Computed values

* bare β-Si3N4(0001), N atom (bonded to 2 C and Hf) of intact adsorbed Hf(NMe2)4, coverage 0.67 per nm²: HSE06 ΔSCF on r2SCAN+rVV10 geometries (remark: not checked against measurements; the surface is metastable, as it has a lower form; partly dissociated, with a bond stretched by over 18%) N 1s binding energy minus that of N bonded to 2 C and one Hf in Hf(NMe2)4 gas 0.38 eV
* Ru(0001)-p(2×2)-O (θ = 1/4, hcp sites), N atom (bonded to 3 Ru of the surface) of adsorbed atomic N, adsorbed at a surface density of 0.99 × 10¹⁴ per cm²: r2SCAN ΔSCF on r2SCAN+rVV10 geometries (remark: not checked against measurements) N 1s binding energy shift relative to N bonded to 3 H in gas-phase NH3, with the work function of the adsorbate-free surface added -3.45 eV, initial-state N 1s binding energy shift (vs. N bound to 3 H in gaseous NH3, work function of the adsorbate-free surface added) 2.45 eV, core-hole screening part of ΔE_B(N 1s) relative to N coordinated by 3 H in NH3(g), with the adsorbate-free work function Φ added -5.90 eV
* wurtzite AlN in P63mc, As on N's site, charge 0, atom: N with 4 Al at 1.91 to 1.92 Å, 4.9 Å from the defect: HSE06 ΔSCF on r2SCAN geometries (remark: such values missed their lab check) N 1s core-level binding energy shift from the defect-free crystal 0.22 eV
* c-BN, S dopant on a N site, charge +1, atom: N with 4 B at 1.53 to 1.58 Å, 2.6 Å from the defect: PBEsol ΔSCF on r2SCAN geometries (remark: such values missed their lab check) N 1s core-level binding energy shift from the defect-free crystal 0.78 eV
* H-terminated Si(100)-(2×1) (one H per dimer atom), N atom (in C10H24MoN3; bonded to 2 C and Mo) of the adsorbed product of the step Si-H* + Mo(NtBu)2(NMe2)2 → Si-Mo(NtBu)2(NMe2)* + HNMe2, adsorbed at a surface density of 0.85 × 10¹⁴ per cm²: r2SCAN ΔSCF on r2SCAN+rVV10 geometries (remark: not checked against measurements; the product may have lower forms) core-level N 1s binding-energy shift (relative to N bonded to 2 C and Mo in gaseous Mo(NtBu)2(NMe2)2) 0.13 eV, initial-state part of the N 1s shift (relative to N bonded to 2 C and Mo in gaseous Mo(NtBu)2(NMe2)2) 1.56 eV, final-state (screening) part of the N 1s shift (relative to N bonded to 2 C and Mo in gaseous Mo(NtBu)2(NMe2)2) -1.43 eV
* α-cristobalite SiO2 (101) with silanol number α_OH = 4.9 nm⁻² (single silanols), N atom (in C12H34HfN4; bonded to 2 C and Hf; one of 2 alike) of reacted Hf(NEtMe)4 (turned into C12H34HfN4 (with H2 from the slab, on O)), adsorbed at a surface density of 0.61 × 10¹⁴ per cm²: HSE06 ΔSCF on r2SCAN+rVV10 geometries (remark: not checked against measurements; other products may be lower) N 1s core-level shift relative to N bonded to 2 C and one Hf in gas-phase Hf(NEtMe)4 1.04 eV
* OH-terminated amorphous InGaZnO4 (6.9 OH nm⁻²), N atom (in C8H25N4Sn; bonded to 2 C and Sn; one of 2 alike) of reacted Sn(NMe2)4 (turned into C8H25N4Sn (with H from the slab, on Ga and O)), adsorbed at a surface density of 0.86 × 10¹⁴ per cm²: HSE06 ΔSCF on r2SCAN+rVV10 geometries (remark: not checked against measurements; one small patch, and a learned potential made the glass; the surface is metastable, as it has a lower form; other products may be lower) nitrogen 1s binding energy minus that of nitrogen bonded to 2 carbon atoms and one tin atom in gaseous Sn(NMe2)4 -0.05 eV
* clean NiAl(110) surface, N atom (bonded to O and Co, and to Ni and Al of the surface) of intact adsorbed Co(CO)3(NO), adsorbed at a surface density of 1.08 × 10¹⁴ per cm²: r2SCAN ΔSCF on r2SCAN+rVV10 geometries (remark: not checked against measurements) XPS chemical shift of N 1s vs. N bonded to O and Co in the free Co(CO)3(NO) molecule, corrected by adding the adsorbate-free surface's work function -5.51 eV, initial-state part of the N 1s shift (relative to N bonded to O and Co in gaseous Co(CO)3(NO), after adding the adsorbate-free surface's work function) -2.51 eV, final-state (screening) part of the N 1s shift (relative to N bonded to O and Co in gaseous Co(CO)3(NO), after adding the adsorbate-free surface's work function) -3.00 eV
* HfO2(-111) (monoclinic, hydroxylated, 2.3 terminal OH nm⁻² + 2.3 bridging OH nm⁻²), N atom (in C9H17HfN2O3; bonded to 2 C and Hf, and to Hf of the surface; one of 2 alike) of the adsorbed product of the step O-Hf(C5H5)(NMe2)2* + O3 → O-Hf(C5H5)(NMe2)(NMeCH2-OOOH)* (earlier: HfCp(NMe2)3 binds at O-H and loses NMe2 as HNMe2), adsorbed at a surface density of 0.76 × 10¹⁴ per cm²: r2SCAN ΔSCF on r2SCAN+rVV10 geometries (remark: not checked against measurements; the product may have lower forms) BE(N 1s) − BE(N 1s of N bound to 2 C and one Hf in gas-phase HfCp(NMe2)3) 0.20 eV, N 1s XPS binding energy shift due to initial-state effects, relative to N attached to 2 C and Hf in HfCp(NMe2)3 precursor vapor 1.27 eV, core-hole screening contribution to the N 1s BE shift (referenced to N with 2 C and one Hf as bonded neighbors in HfCp(NMe2)3 vapor) -1.07 eV
* bare monoclinic-phase ZrO2 (-111) substrate, N atom (in C6H18HfN3; bonded to 2 C and Hf, and to Zr of the surface; one of 2 alike) of the adsorbed product of the step Hf(NMe2)4 → Hf(NMe2)3* + NMe2*, adsorbed at a surface density of 0.75 × 10¹⁴ per cm²: r2SCAN ΔSCF on r2SCAN+rVV10 geometries (remark: not checked against measurements; the product may have lower forms) N 1s binding energy minus that of N bonded to 2 C and one Hf in Hf(NMe2)4 gas 0.05 eV, N 1s binding-energy shift excluding final-state relaxation (reference: N bonded to 2 C and Hf in the gas-phase Hf(NMe2)4 precursor) 1.11 eV, core-hole screening contribution to the N 1s core-level shift with respect to N bound to 2 C and Hf in gas-phase TDMAH -1.06 eV
* Si3N4 on the polar planes of GaN, N atom (bonded to 2 Si at 1.74 to 1.75 Å and 1 Ga at 1.92 Å; 3.0 Å from the defect's centre; 1.1 Å into the amorphous Si3N4 from the interface at the Ga face (0001) of GaN) at an N vacancy (charge 0; spin moment 1 μB; 1.4 Å into the GaN from the interface at the Ga face (0001) of GaN) in a stack: r2SCAN ΔSCF on HSE06 geometries (remark: atoms' shifts narrowly missed their lab check; one small model of the interface; the mean of any spin-split line) N 1s chemical shift relative to the same atom in the absence of the defect -0.07 eV
* SiO2 on Si3N4, N atom (bonded to 1 H at 1.01 Å and 2 Si at 1.71 to 1.75 Å; 5.1 Å from the defect's centre; 2.9 Å into the amorphous Si3N4 from the interface) at an N vacancy (charge 0; spin moment 1 μB; 5.8 Å into the amorphous Si3N4 from the interface) in a stack: r2SCAN ΔSCF on HSE06 geometries (remark: atoms' shifts narrowly missed their lab check; one small model of the interface; the mean of any spin-split line; atoms move off their sites) N 1s chemical shift relative to the same atom in the absence of the defect 0.12 eV
* α-GaN, B–vacancy complex (B_Ga–V_Ga), charge -3, atom: N with 3 Ga at 1.84 to 1.85 Å, 2.1 Å from the defect: PBEsol ΔSCF on r2SCAN geometries (remark: such values missed their lab check) N 1s core-level binding energy shift from the defect-free crystal -2.47 eV
* clean RuAl(110) surface, N atom (in C4H11NSi; bonded to 2 C and Si, and to Al of the surface) of reacted SiH3(NEt2) (split into C4H11NSi (on Al and Ru) and 2 × H (on Ru)), adsorbed at a surface density of 1.00 × 10¹⁴ per cm²: RPBE ΔSCF on r2SCAN+rVV10 geometries (remark: not checked against measurements; other products may be lower) core-level N 1s binding-energy shift (relative to N bonded to 2 C and Si in gaseous SiH3(NEt2), after adding the adsorbate-free surface's work function) -0.93 eV
* hydroxylated w-ZnO(0001) with a bridging OH coverage of 5.6 nm⁻², N atom (bonded to 2 H and C, and to Zn of the surface; donating 2 H bonds to O) of intact adsorbed aniline, adsorbed at a surface density of 0.92 × 10¹⁴ per cm²: r2SCAN ΔSCF on r2SCAN+rVV10 geometries (remark: not checked against measurements; the slab has an unscreened polarization field; a bond of the surface opens) ΔE_B(N 1s) relative to N bound to 2 H and C in aniline vapor -2.15 eV, initial-state part of the N 1s shift (relative to N bonded to 2 H and C in gaseous aniline) -0.40 eV, final-state (screening) part of the N 1s shift (relative to N bonded to 2 H and C in gaseous aniline) -1.75 eV
* Si3N4 on the polar planes of Al0.25Ga0.75N, N atom (bonded to 1 N at 1.61 Å and 3 Si at 1.74 to 1.99 Å; 1.6 Å from the defect's centre; 4.7 Å into the amorphous Si3N4 from the interface at the metal face (0001) of Al0.25Ga0.75N) at an N dangling bond (backed by two Si) (charge +1; 3.5 Å into the amorphous Si3N4 from the interface at the metal face (0001) of Al0.25Ga0.75N) in a stack: PBEsol ΔSCF on HSE06 geometries (remark: atoms' shifts narrowly missed their lab check; one small model of the interface) N 1s chemical shift relative to the same atom in the absence of the defect 2.61 eV, N 1s core-level shift in the initial-state approximation, with respect to the same atom in the absence of the defect 3.15 eV, ΔE_B^final(N 1s), screening term only, vs. the same atom without the defect -0.54 eV